DFT results

ωB97M-V/C-PCM//B3LYP-D4 gives the OH⁻-induced splitting of the Si–Si linkage in SiH₂(OH)-SiH₃ (a molecular model of silicon) in water with N(CH₃)₄⁺ present (3 additional explicit water molecules, 1 M preassociated etchant, associative pathway) (remark: this method missed its lab check) a ΔG(separated reactants → reactant complex) at 25 °C of -25.4 kJ/mol, an activation free energy from the separated reactants to the first transition state (Si–O bond formation) at 25 °C of 24.6 kJ/mol, a Gibbs free energy of the first intermediate (adduct) relative to the separated reactants at 25 °C of 0.5 kJ/mol, a ΔG(separated reactants → TS2) for Si–Si bond cleavage at 25 °C of 3.2 kJ/mol, a ΔG of the second intermediate vs. separated reactants (bond broken, new group bound to the center, 25 °C) of -34.9 kJ/mol and a ΔG‡ for H transfer via TS3 measured from the separated reactants at 25 °C of -30.9 kJ/mol.
transition-state theory on RPBE gives a single Ta adatom on Ni(100) (remark: the same calculation in r2SCAN+rVV10 missed its lab check on barriers) an adatom hop rate per path along the easy diffusion direction at 25 °C of 1.8e-06 s⁻¹, an adatom hop rate per path along the easy diffusion direction at 100 °C of 0.0078 s⁻¹, an adatom hop rate per path along the easy diffusion direction at 250 °C of 110 s⁻¹ and an adatom hop rate per path along the easy diffusion direction at 400 °C of 22000 s⁻¹.
PBE0-D3(BJ)/SMD//B3LYP-D4 with no outer waters gives the aqueous equilibrium [HfF3(OH)(H2O)2] + HF + H2O ⇌ [HfF4(H2O)4] (remark: not checked against measurements, and ωB97M-V/SMD's mean absolute error on binding constants is 9.3 log units) a base-10 logarithm of the equilibrium constant at 25 °C of 3.1.
optB88-vdW on rev-vdW-DF2 geometries predicts that an ordered monolayer of the thiol C8H18S (R-SH → RS* + H*, R = octyl, H* on a surface anion) on bare β-Ga2O3(010) (2.91 molecules per nm², 2 per cell) (remark: this kind of calculation missed its lab check; such changes were mostly too negative) has a surface-dipole contribution to the work function change on coating (vacuum-level step, no band bending) of -1.10 eV.
r2SCAN ΔSCF predicts that vanadium (V, which isn't a vacancy) on Y's site in cubic Y2O3 [Ia-3] (charge +2, on the Y site with 6 O at 2.25 to 2.33 Å, atom: O with 1 V at 1.77 Å and 3 Y at 2.49 to 2.55 Å, 1.8 Å from the defect) (remark: such values missed their lab check) has a ΔBE(O 1s) vs. defect-free bulk of 1.67 eV, an O 1s BE shift due to initial-state effects, relative to the perfect lattice of 2.17 eV and a ΔE_B(O 1s) due to final-state effects (vs. the pristine host) of -0.50 eV.
r2SCAN+rVV10 predicts that Ru(0001) slab, initially bare, with I surface coverage of 1.3 atoms per square nanometre (0.76 nm² surface cell) has an average net charge from Bader analysis per added I atom in the fcc hollow position, coordinated by 3 Ru of -0.20 e and a mean I–Ru bond distance for I adsorbed in an fcc hollow and coordinated to 3 Ru of 2.722 Å.
ωB97M-V/SMD//B3LYP-D4 with no outer waters gives the aqueous conversion of [TeO(H2PO4)2(OH)3]⁻ (octahedral, singlet, ligand bound by 2 phosphoryl O, protonated at phosphoryl O ×4) to [Te(HPO4)(H2PO4)(OH)4]⁻ (octahedral, singlet, ligand bound by 2 phosphoryl O, protonated at phosphoryl O ×3) (balanced by liquid water; ligand, in any protonation state: phosphate) (remark: not checked against measurements) a ΔG°(25 °C) of 3.3 kJ/mol.
HSE06 predicts that Cl on Si's site in diamond cubic Si [Fd-3m] (charge 0, spin 1/2, about C1 symmetry, nucleus: Cl with 1 Si at 2.15 Å, part of the defect, 3.02 Å from the atom with the most spin) (remark: may be spin-contaminated; the isotropic part lacks core polarization; in a test radical the isotropic part was over 25% off the all-electron value) has an a_iso(³⁵Cl) of 18.6 MHz and a ³⁵Cl dipolar hyperfine constant T (A∥ = a_iso + 2T) of 6.17 MHz.
r²SCAN predicts that Na on Si's site in ZrSi2 [Cmcm] (the lowest of the inequivalent sites) has a partial charge on sodium from Bader analysis of 0.72 e, a Na site moment, m(Na) of 0 μB, a relaxation volume ΔV_rel of 8.0 Å^3, a minimum Na-Si distance of 2.72 Å and a minimum Na-Zr distance of 2.94 Å.
PBEsol on r2SCAN geometries predicts that aluminum interstitial in amorphous Ti₄₂C₁₇N₄₁ (atom relaxed after insertion at the largest voids, unweighted mean over sites) (remark: the same calculation in r2SCAN missed its lab check; a learned potential made the glass; some hops end in hardly any well; single hops understate the barrier to diffusion) has a saddle-point solution energy of the lowest-barrier hop vs. bulk Al of 0.17 eV.
optB88-vdW//rev-vdW-DF2 gives CH₂C(O)CHCC* → CHC(O)CHCC* + H* on Al/Ru-terminated RuAl(110) (remark: not checked against measurements) a Δ_rE for separately adsorbed species of 0.20 eV.
ωB97M-V/SMD//B3LYP-D4 gives the second intermediate in the aqueous cleavage of the B-N bond of B(NH2)2-NHB(NH2)2 (a cluster model of boron nitride) by water (3 further explicit waters, in pure water, associative path; at this point: adduct) a B-N Wiberg bond order (bond to the leaving group) of 0.65, an IAO net charge q(B) of the central atom of 0.80 e, a leaving-nitrogen IAO charge of -0.73 e and a Wiberg bond index of the newly formed B–O bond of 0.91.
DD-RSH-CAM predicts that a fluorine interstitial defect in ordered Ga₀.₅Al₀.₅Sb [P4̄m2, No. 115] (alloy with ordered site occupancies) has a F–Al nearest-neighbour bond length for charge +1 of 1.73 Å and a F–Al nearest-neighbour bond length for charge -1 of 1.93 Å.
ωB97M-V/SMD//B3LYP-D4 gives the aqueous oxidation of the Ge-Ge bond of GeH3-GeH3 (a cluster model of germanium) by H2O2 with HF (concerted oxidation pathway, 3 extra explicit waters, 1 mol L⁻¹ pre-associated etchant) (remark: this method missed its lab check) a ΔG(separated reactants → reactant complex) at 25 °C of 25.9 kJ/mol and a G(product complex) − G(separated reactants) at 25 °C of -339.0 kJ/mol.
HSE06 predicts that F on O's site next to Nb on Hf's site in monoclinic HfO2 [P21/c] (charge -1, spin 1/2, on the O site with 3 Hf at a mean 2.08 Å, about C1 symmetry, nucleus: Hf with 7 O at 2.08 to 2.25 Å, 3.21 Å from the atom with the most spin) (remark: hardly checked against measurements for such a metal; this charge is never the stable one; the isotropic part lacks core polarization) has a principal component of A(¹⁷⁷Hf) with the smallest absolute value of 1.72 MHz, a principal component of A(¹⁷⁷Hf) with the second-largest magnitude of 8.27 MHz and a largest-magnitude principal value of the ¹⁷⁷Hf hyperfine tensor of 9.47 MHz.
r2SCAN on HSE06 geometries predicts that manganese at the aluminum position in wurtzite AlN (charge 0, spin 2, about C3v symmetry, nucleus: Al with 4 N at 1.89 to 1.90 Å, 4.35 Å from the atom with the most spin, mean of 3 alike) has an e²qQ/h of ²⁷Al of 1.57 MHz and a N↑ − N↓ in the atom's Voronoi cell of 0.000 electrons.
r²SCAN predicts that an O atom (bonded to 2 Ga and 1 Zn; 3.63 Å from the defect) at interstitial H (charge -1; as a hydroxyl; nearest metals Ga at 2.4 Å, Ga at 2.5 Å, In at 3.1 Å, Ga at 3.3 Å and Ga at 3.3 Å) in amorphous 1:2:1 indium-gallium-zinc oxide (remark: not checked against measurements; a learned potential made the glass; metals trap two of the electrons, and in HSE06 such forms are almost never as stable as charge +1; includes a lasting rearrangement of the glass; without the cell's charged background, about 0.2 eV higher per unit of positive charge; with the core hole its sign may differ) has an initial-state ΔBE(O 1s) vs. the O mean in the defect-free film of 0.56 eV and an initial-state ΔBE(O 1s) vs. the same atom without the defect of 0.12 eV.
r²SCAN gives Zn2SnO4 (P4122) with Zr on 3.12% of the Zn sites (7.7×10²⁰ cm⁻³) (periodic array of neutral dopants, site beside 6 O, at the undoped r2SCAN lattice, site symmetry 2, no spin-orbit coupling) (remark: not checked against measurements; another form is close in energy, and other methods may prefer it) a ΔE on doping of the lowest split VBM level of -0.256 eV, a spectral weight (SW) of the lowest of the levels split from the top of the valence band of 9 %, a ΔE on doping of the 2nd-lowest split VBM level of 0.008 eV and a spectral weight of the second-lowest sublevel of the split valence band edge of 78 %.
B3LYP-D4/C-PCM predicts that the cleavage of the Si–Si bond in the Si cluster model Si(SiH₃)(OH)₂-SiH₃ by HF in water (1 M etchant, 2 more waters treated explicitly, associative channel) (remark: this method missed its lab check) has an increase in Gibbs energy at 25 °C across the pair of points setting the barrier in ωB97M-V of 99.3 kJ/mol.
r2SCAN+rVV10 gives the band of the C-C stretch of CH2 bonded to C and Ir (one mode per cell) at the reacting site after the step Ru(EtCp)2 → C14H17Ru* + H* (Ru(EtCp)2 dissociates at a C-H bond of an ethyl's CH3) on Ir(111), with a quarter layer of O in fcc hollows (2×2) (cell area 1.0 nm²) (remark: not checked against measurements; the product may have lower forms) a per-cell infrared absorption intensity for light polarized normal to the surface of 0.3 km/mol.
PBEsol on rescaled r2SCAN geometries gives a suspended (010)-oriented film, 0.62 nm in thickness, of TiSi₂ [Fddd, No. 70] (a < b < c, 9 atomic layers thick, both surfaces Si-terminated and cut 0.72 Å above the next Ti layer, ordered H adlayer of 4.9 atoms/nm² on the top surface) (remark: this method missed its lab check on elements' work functions) a work function Φ averaged over both faces of 4.57 eV.
ωB97M-V with measured sublimation enthalpies gives the reaction Rh(CH₂CHCH₂)₃(g) + 17/2 O₃(g) → Rh(cr) + 9 CO₂(g) + 15/2 H₂O(g) (remark: this method missed its lab check) a heat of reaction at 298 K (ΔH) of -73.39 eV.
DD-PBE0 on HSE06 geometries gives a pair made of a hydrogen interstitial defect and zirconium at the aluminum position in α-Al₂O₃ (charge -2, spin 1, about C3 symmetry, nucleus: Al with 6 O at 1.81 to 1.99 Å, 3.64 Å from the atom with the most spin, mean of 3 alike) an e²qQ/h of ²⁷Al of -4.95 MHz and a N↑ − N↓ in the atom's Voronoi cell of 0.003 electrons.
LC-ωPBE-D3(BJ)/SMD//B3LYP-D4 with no outer waters gives the aqueous conversion of [Al(C2H4NO2)(H2O)4]²⁺ (octahedral, singlet, ligand bound by 1 amine N and 1 carboxyl O) to [Al(C2H5NO2)(OH)(H2O)4]²⁺ (octahedral, singlet, ligand bound by 1 carboxyl O, protonated at amine N) (balanced by liquid water; ligand, in any protonation state: glycinate) (remark: not checked against measurements) a ΔG°(25 °C) of 7.8 kJ/mol.